Calculations on B6 Co2 Ho3 Ru6 (No. 69) with GGA-PBE yield a unit-cell parameter a of 5.326 Å, a b of 9.632 Å and a lattice parameter c of 17.04 Å.
Calculations on fluorite-type NiSi2 with GGA-PBE yield a unit-cell parameter a of 5.443 Å, a calculated density of 4.731 g/cc, a ⟨dNN⟩ of 2.357 Å, a minimum first-shell coordination distance d_min of Ni of 2.357 Å and a largest Ni–ligand distance in the first coordination shell of 2.357 Å. When it is measured, a = 5.41 Å (C1 (CaF2 type)) and the density is 4.83 g/cm³.